Computed values

Within r2SCAN+rVV10, RbPuBrCl3 in C2/m is found to have a formation energy of -2.32 eV/atom.
Within r²SCAN, Mn2CoS4 in #12 is found to have a formation energy of -0.75 eV/atom.
Mn8Nb3Zr in #8 was studied in r²SCAN, where its formation energy equals -0.06 eV/atom.
C5H8N2O4S in #14 was studied in r2SCAN+rVV10, where its formation energy equals -0.54 eV/atom.
Ca2CuO2Br in R-3m was studied in r²SCAN, where its formation energy equals -2.32 eV/atom.
CoFeAs4 in #10 was studied in r²SCAN, where its formation energy equals -0.21 eV/atom.
FeRaTeO6 in #149 was studied in r2SCAN+U, where its formation energy equals -1.79 eV/atom.
FeWP2O8 in #11 was studied in r2SCAN+U, where its formation energy equals -2.20 eV/atom.
FeCaO3 in #74 was studied in r2SCAN+U, where its formation energy equals -2.22 eV/atom.
AuPt5Ca6 in #71 was studied in r²SCAN, where its formation energy equals -0.93 eV/atom.
EuCa2I6 in #12 was studied in r2SCAN+rVV10, where its formation energy equals -1.84 eV/atom.
Within r²SCAN, YCoIr2Ga4 in R-3m is found to have a formation energy of -0.55 eV/atom.
Within r²SCAN, W2AcTlO8 in #15 is found to have a formation energy of -2.58 eV/atom.
B-type Er2SiO5 was studied in r²SCAN, where its formation energy equals -3.71 eV/atom.
ZrPu2Cs3Se6 in #12 was studied in r2SCAN+rVV10, where its formation energy equals -1.74 eV/atom.
Cs3Pb2Br4Cl3 in Imm2 was studied in r2SCAN+rVV10, where its formation energy equals -1.71 eV/atom.
Ba12MgZn5 in Immm was studied in r²SCAN, where its formation energy equals -0.10 eV/atom.
HgCuSBr in #51 was studied in r2SCAN+rVV10, where its formation energy equals -0.36 eV/atom.
W2CrTe2Se4 in #7 was studied in r2SCAN+rVV10, where its formation energy equals -0.46 eV/atom.
Zn2Cu3La2 in #12 was studied in r²SCAN, where its formation energy equals -0.22 eV/atom.
Within r²SCAN, VMnAlC in P-3m1 is found to have a formation energy of -0.40 eV/atom.
Within r2SCAN+rVV10, Cs3Ca2CdCl9 in P-3m1 is found to have a formation energy of -2.42 eV/atom.
Within r2SCAN+rVV10, C22H24N2NiO8 in P-1 is found to have a formation energy of -0.36 eV/atom.
BaAgSn2 in Cmcm was studied in r²SCAN, where its formation energy equals -0.53 eV/atom.
NpLi2Rb3Cl9 in #164 was studied in r2SCAN+rVV10, where its formation energy equals -2.25 eV/atom.
Within r2SCAN+rVV10, C9H10O4 in #2 is found to have a formation energy of -0.37 eV/atom.
AmCuFr2Cl6 in #225 was studied in r2SCAN+rVV10, where its formation energy equals -2.04 eV/atom.
Ti3CaSr2O9 in #123 was studied in r²SCAN, where its formation energy equals -3.43 eV/atom.
CsAs in #189 was studied in r2SCAN+rVV10, where its formation energy equals -0.60 eV/atom.
Co2CaSiAs in #107 was studied in r²SCAN, where its formation energy equals -0.58 eV/atom.
Within r²SCAN, IrAlO4 in #109 is found to have a formation energy of -1.88 eV/atom.
CuPt4Pd4 in #139 was studied in r²SCAN, where its formation energy equals -0.05 eV/atom.